[r2SCAN meta-GGA] La7In3O2 in Cmmm: formation energy = -1.40 eV per atom